Computed values

According to ωB97M-V//ωB97X-D3(BJ), gaseous CoH(CO)2⁺ (cation of: dicarbonylhydridocobalt) has a ground-state spin multiplicity of 2.

According to PBEsol on rescaled r2SCAN geometries, an unsupported Ø 0.94 nm nanowire with [21̄1̄0] axial orientation, made of ruthenium metal in P6₃/mmc, No. 194 (14 atoms per unit cell) (remark: not checked against measurements) has an excess energy over the bulk crystal (0 K) of 1.249 eV/atom and an excess energy per nominal surface area (0 K) of 3.53 J/m².

According to RPBE//r2SCAN+rVV10, the reaction Cl(g) → Cl(surface) on initially bare Si(100), with buckled dimers (p(2×2)), after adsorbing 6.8 Cl per nm² (1.18 nm² cell) (remark: r2SCAN+rVV10 missed its lab check on metals) has a mean reaction energy (from zero up to this coverage) of -3.65 eV.

At the HSE06 on r2SCAN geometries level, a Zn atom (neighbours O at 1.88, 1.96, 2.09 and 2.15 Å; nearest metal Zn at 2.66 Å; 4.24 Å from the defect) at interstitial H (charge 0; as H on metal; nearest metals Zn at 1.7 Å, Zn at 1.8 Å, Zn at 2.4 Å, Zn at 2.7 Å and Zn at 3.4 Å) in amorphous gallium-zinc oxide (1:5 Ga:Zn) (remark: a learned potential made the glass; the structure isn't a minimum in HSE06; this form is never the stable one in HSE06) shows a net s spin on the atom (in its PAW sphere) of -0.001 electrons, a net p spin on the atom (in its PAW sphere) of 0.003 electrons and a net d spin on the atom (in its PAW sphere) of 0.005 electrons.

At the rev-vdW-DF2 level, the reaction C2H5* + O* → CH3CH* + OH* on Ir(111) shows a C-H distance in the transition state (breaking bond) of 1.36 Å, a H-O distance in the transition state (forming bond) of 1.24 Å, a magnitude of the transition state's imaginary frequency (rigid slab) of 1481 cm-1, a net Bader charge on the adsorbate in the transition state of -0.60 e and a zero-point correction to the forward barrier of -0.17 eV.

At the r2SCAN+rVV10 level, single Bi atom on freestanding monolayer 1H-MoTe₂ with a V_Mo defect (relaxed adsorbed position, 62 atoms per periodic cell of the sheet) shows a highest filled level relative to the vacuum (on the atom's side) of -4.59 eV and a lowest empty level relative to the vacuum (on the atom's side) of -4.18 eV.

According to DD-RSH-CAM, Cl on O's site in hexagonal La2O3 in P-3m1 (on the 1a site with 6 La + 6 O neighbours at a mean 2.94 Å) (remark: a further charge may be stable; this method missed its lab check) has a lowest stable charge of 0.00 e.

At the transition-state theory on ωB97M-V//r2SCAN+rVV10 level, the reaction [C2H2N3]* + Ru(tmm)(CO)3 → [C2H2N3]Ru(tmm)(CO)2* + CO (Ru(tmm)(CO)3 = tricarbonyl(trimethylenemethane)ruthenium) at a full inhibitor layer of 1,2,4-triazole (bound by triazole + OH* → C2H2N3* + H2O; 3.4 per nm²), less one molecule per cell, on amorphous SiO2 with 4.1 OH per nm² (1.45 nm² cell, gas at 10 Pa) (remark: not checked against measurements; from a constrained structure, not a true saddle; one patch of a glass that a learned potential made; the slab has a lower form; with estimated vibrations) shows a Arrhenius activation energy of the reaction from the adsorbed state (250 °C) of 2.02 eV, a log10 of the rate constant of the reaction from the adsorbed state in s⁻¹ (250 °C) of -6.7, a log10 of the reverse rate constant in s⁻¹ (250 °C) of 1.2 and a log10 of the reaction probability per collision (250 °C) of -18.6.

According to PBEsol + Boltzmann transport, MnP-type NiSi(010) roughened by 0.25 monolayer of its own atoms on random lattice sites (mean of 2 samples, 114 Å² surface cell) (remark: the same calculation in r2SCAN missed its lab check on pure metals) has a diffuseness 1 - p of electron scattering (share of drift momentum lost, 0 if specular) of 0.889, an added resistivity times thickness per surface of a thick film (averaged over current directions) of 19.33 μΩ cm nm, an added resistivity times thickness per surface of a thick film (current along [100]) of 14.48 μΩ cm nm and an added resistivity times thickness per surface of a thick film (current along [001]) of 24.18 μΩ cm nm.

According to PBEsol + Landauer transport, Mn at the Σ27 (115)[1-10] symmetric tilt grain boundary in fcc Cu (substituting for Cu, 3.01 solute atoms per nm²) (remark: the same calculation in r2SCAN missed its lab check on pure metals' clean boundaries; may depend on the cell's size; what a magnetic solute adds depends strongly on the functional; may not be converged; the boundary changed form in its last relaxation) has a specific resistance of one spin channel alone (spin up) of 0.282 fΩ m² and a specific resistance of one spin channel alone (spin down) of 0.639 fΩ m².

At the harmonic transition-state theory on rev-vdW-DF2 level, the reaction TiCpCl3* + Al(CH3)3* → Al(CH3)3Cl* + TiCpCl2* on Al-terminated γ-TiAl(110) (remark: this method missed its lab check on barriers; only an estimate, as no saddle converged) shows a log10 of the forward rate constant in s⁻¹ (200 °C, per site at unit coverages) of 7.9, a log10 of the forward rate constant in s⁻¹ (300 °C, per site at unit coverages) of 8.5, a log10 of the forward rate constant in s⁻¹ (400 °C, per site at unit coverages) of 8.8 and a log10 of the backward rate constant in s⁻¹ (300 °C, per site at unit coverages) of 3.7.

According to harmonic transition-state theory on optB88-vdW//rev-vdW-DF2, the reaction H2* + F* → HF* + H* on Si-terminated IrSi(011) (axes b < a < c) (remark: the same calculation in rev-vdW-DF2 missed its lab check on barriers) has a log10 of the forward rate constant in s⁻¹ (200 °C, per site at unit coverages) of -6.1, a log10 of the forward rate constant in s⁻¹ (300 °C, per site at unit coverages) of -3.4, a log10 of the forward rate constant in s⁻¹ (400 °C, per site at unit coverages) of -1.5 and a log10 of the backward rate constant in s⁻¹ (300 °C, per site at unit coverages) of 8.5.

At the r2SCAN+rVV10 level, TiO₂ in its anatase form (epitaxial (101) film, -2% in-plane biaxial strain, C2/m symmetry) (remark: not checked against measurements) shows a share of O in the valence band edge of 0.97 and a share of Ti in the conduction band edge of 0.98.

At the HSE level, an interstitially incorporated O₂ molecule in amorphous gallium-zinc oxide (Ga:Zn molar ratio of 1:1) (next to a void, where at charge 0 it settles as triplet-state O₂, both O atoms lacking metal bonds, Fermi level at the bottom of the conduction band, O₂ gas as the reference state) (remark: a learned potential made the glass; not checked against measurements, and a related check on crystals missed; without dispersion; one site in one model; includes a lasting rearrangement of the glass) shows a formation energy (charge -2) of -0.99 eV.

At the rev-vdW-DF2 level, the reaction 3 RhF6(g) + 17/4 Si2H6(g) → Rh3Si4(s) + 9/2 SiF4(g) + 51/4 H2(g) (remark: this method missed its lab check, putting depositions too far uphill) shows an electronic reaction energy of -51.17 eV, a reaction free energy with each gas at 1 bar (200 °C) of -56.23 eV, a reaction free energy with each gas at 1 bar (300 °C) of -57.19 eV and a reaction free energy with each gas at 1 bar (400 °C) of -58.17 eV.

According to B2GP-PLYP-D3(BJ)//ωB97X-D3(BJ), gaseous HBr (name: hydrogen bromide) has a vertical ionization energy of 11.49 eV.

According to r2SCAN+rVV10, a freestanding (0001)-oriented α-Al₂O₃ (corundum structure, R3̄c) film 8 cation layers thick (planes indexed in a 4.8 × 4.8 × 13.0 Å lattice, strained by -2% along both in-plane axes, bare surfaces) (remark: not checked against measurements) has an effective coordination number in cation layer 1 (counted from the surface, mean of both faces) of 4.4, an effective coordination number in cation layer 2 (counted from the surface, mean of both faces) of 5.9, an effective coordination number in cation layer 3 (counted from the surface, mean of both faces) of 5.8 and an effective coordination number in cation layer 4 (counted from the surface, mean of both faces) of 5.8.

At the r2SCAN + transition-state theory with r2SCAN vibrations level, an adsorbed zirconium atom on the Al/Zr-terminated (111) facet of Al₃Zr in the cubic L1_2 phase (unreconstructed surface) (remark: this method missed its lab check on pure metals' adatoms; its lowest form is Zr on Al's site plus Al adatom; uses lower magnetic states in which it wasn't relaxed) shows a log10 of the defect's own diffusion coefficient in cm²/s at 300 °C of -7.6, a log10 of the surface mass-transport diffusivity δD in cm³/s at 100 °C (stoichiometric crystal) of -53.2, a log10 of the surface mass-transport diffusivity δD in cm³/s at 300 °C (stoichiometric crystal) of -37.7 and a log10 of the surface mass-transport diffusivity δD in cm³/s at 400 °C (stoichiometric crystal) of -33.4.

At the ωB97M-V//ωB97X-D3(BJ) level, gaseous In(NHMe) (name: (methylamido)indium) shows a N 2p share of the orbital emptied by vertical ionization of 79 %, a H 1s share of the orbital emptied by vertical ionization of 10 %, a In 5p share of the orbital emptied by vertical ionization of 7 % and a root-mean-square radius of the orbital emptied by vertical ionization of 1.4 Å.

According to transition-state theory on rev-vdW-DF2//r2SCAN+rVV10, the reaction [S]* + Ru(tmm)(CO)3 → [S]Ru(tmm)(CO)2* + CO (Ru(tmm)(CO)3 = tricarbonyl(trimethylenemethane)ruthenium) at a full inhibitor layer of butanethiol (bound by BuSH → C4H9* + S* + ½ H2; 2.7 per nm²) on bare W(110) (1.48 nm² cell, gas at 10 Pa) (remark: not checked against measurements; from a constrained structure, not a true saddle; with estimated vibrations) has a log10 of the rate constant of the reaction from the adsorbed state in s⁻¹ (250 °C) of 0.9.

According to ωB97M-V//ωB97X-D3(BJ), the gas-phase ion-pair formation e⁻ + PtCp(OH) → PtCp⁺ + OH⁻ + e⁻ (remark: not checked against measurements; a ground state's spin is unsure) has a thermochemical threshold energy at 0 K of 9.06 eV.

According to harmonic transition-state theory on optB88-vdW//rev-vdW-DF2, the reaction CH2N* → CH2* + N* on Rh(111) (remark: the same calculation in rev-vdW-DF2 missed its lab check on barriers) has a log10 of the forward rate constant in s⁻¹ (200 °C) of -2.4, a log10 of the forward rate constant in s⁻¹ (300 °C) of 0.4, a log10 of the forward rate constant in s⁻¹ (400 °C) of 2.3 and a log10 of the backward rate constant in s⁻¹ (300 °C, per site at unit coverages) of 0.1.

According to r2SCAN+rVV10, wurtzite AlN with Be on 8.33% of the cation sites and O on 8.33% of the anion sites (stress-free, one quasi-random Al44Be4N44O4 cell) (remark: this method missed its lab check) has an electromechanical coupling kt² of 7.8 %.

At the RPBE//rev-vdW-DF2 level, the reaction Al(CH3CH(CH2)CH3)2(CH2CHCH2)* → Al(CH3CH(CH2)CH3)2* + CH2CHCH2* on Al/Ni-terminated NiAl(110) (remark: this method puts whole depositions too far uphill) shows a reaction energy (each species adsorbed separately) of -0.37 eV.